TiGeSi (space group P2/c), (001)-oriented surface, 9.1 Å slab by DFT (PBE) -> electronic density of states near the Fermi level (within about 0.2 eV) 0.587 states/eV per atom